compound	space group	system	functional	total magnetic moment per atom [Bohr magnetons per atom]
AgCoRu	Pmm2	on the lattice of RuIrCo	LDA	0.53
CuFe₂Rh₅	I4/mmm	-	r²SCAN	0.00
V2FeCo3	C2	-	GGA-PBEsol	0.55
CoCu₄Nb	F-43m	on the lattice of NbIrCu4	GGA-PBEsol	0.02
Cu₄InMn	F-43m	spins parallel	LDA	0.65
Ca₂O₆TaTi	R3	on the lattice of Ca2TaPbO6	GGA-PBEsol	0.10
Al₂Co₇	P-3m1	spins ferromagnetic	vdW-DF-C09	1.05
As₂BaCo₆	P4/mmm	+2.4% biaxial strain in the (001) plane	HSE06	1.26
Hf2TiVO8	C2/m	-	GGA-PBEsol	0.08
CrWPt6	P-6m2	-	r2SCAN-L	0.39
RhCo4Ni	P3m1	-	LDA	1.20
Co₄FeZr	F-43m	-2.4% biaxial strain in the (001) plane	GAM	1.37